Simulation summary

CuBC4N4 (P-43m)
functional: the Bethe-Salpeter equation for an X-ray absorption spectrum (on r2SCAN's bands)
X-ray absorption cross section at the first maximum of the carbon K edge from the Bethe–Salpeter equation: 11.3 Mb